Q: What does MACE-MPA-0 (machine-learned potential) give for spinel Rh$_2$MgO$_4$ (space group Fd$\bar{3}$m)?
A: The formation energy from the elements is -1.40 eV atom⁻¹.

Q: What does DFT (PBE) give for Ti$_3$Ta (space group Fm$\bar{3}$m)?
A: The formation energy from the elements is 0.10 eV atom⁻¹.

Task: estimate the PET-OMat-S (machine-learned potential) result for Zn$_5$S$_3$Se$_2$ (space group R3m).
Answer: formation energy from the elements -0.76 eV atom⁻¹

Q: What does optB88-vdW give for SnGe$_3$Se$_4$ (space group Pm$\bar{3}$m)?
A: The formation energy from the elements is -0.35 eV atom⁻¹.

When Sb2S3 (Pnma) is measured, the formation enthalpy is -141.8 kJ/mol, or -0.2939 eV/atom (298 K).
Task: estimate the PBE+D3 result for antimony trisulfide (Sb$_2$S$_3$) (space group R$\bar{3}$m).
Answer: formation energy from the elements -0.27 eV atom⁻¹

In the lab, VSi2 (P6422) shows a formation enthalpy of -125.52 kJ/mol (298 K).
Q: What does DFT (PBEsol) give for C40 vanadium disilicide (remark: doubtful: it includes the strain energy of another functional's geometry)?
A: The formation energy from the elements is -0.60 eV atom⁻¹.

Q: What does MACE-MPA-0+D3(BJ) (machine-learned potential) give for TaNbP2 (space group Pc)?
A: The formation energy from the elements is -1.02 eV atom⁻¹.

Task: estimate the r2SCAN meta-GGA result for NiIrTi$_2$Si$_2$ (space group P2$_1$/m).
Answer: formation energy from the elements -0.95 eV atom⁻¹

Task: estimate the DFT-LDA result for a 2D sheet of ZrPbBr$_6$ (space group P312) (1 layer thick) (remark: doubtful: it includes the strain energy of another functional's geometry).
Answer: formation energy from the elements -1.48 eV atom⁻¹

Task: estimate the MACE-MPA-0 (machine-learned potential) result for HYO$_2$ (space group Pmn2$_1$).
Answer: formation energy from the elements -2.79 eV atom⁻¹

Task: estimate the DFT (PBEsol) result for CuPt-ordered GaAlAs2 (space group R3m) (remark: doubtful: it includes the strain energy of another functional's geometry).
Answer: formation energy from the elements -0.36 eV atom⁻¹

Q: What does DFT (PBEsol) give for Al$_3$NiPtTi (space group Amm2)?
A: The formation energy from the elements is -0.66 eV atom⁻¹.